Task: estimate the r2SCAN result for BP (F-43m) with Te on 1.56% of the P sites (6.7×10²⁰ cm⁻³) (periodic array of neutral dopants, at the undoped r2SCAN lattice, site symmetry -43m) (remark: not checked against measurements).
Answer: avg. NN bond length at the Te atom 2.173 angstrom, Te displacement from the substitutional site 0.00 angstrom and mean NN distance d$_{NN}$ of the replaced atom (undoped host) 1.964 angstrom